optB88-vdW predicts that Ru4TaTi3 in P4/mmm has a calculated E_gap of 0.0 eV.
HSE06 hybrid DFT predicts that AgHI2 in I4/mcm (keeping the KHI2 lattice) has a calculated E_gap of 1.9 eV.
rVV10 gives WMo2STe3Se2 in Cm (+1.5% biaxial strain in the (001) plane) a calculated E_gap of 0.7 eV.
HSE06 hybrid DFT predicts that L12 Pd3Sn in Pm-3m (-1.5% biaxial strain in the (111) plane) has a calculated E_gap of 0.0 eV.